Calculated properties

- SiTeY [Pnma]: DFT-r2SCAN cell volume per atom 25 A^3/atom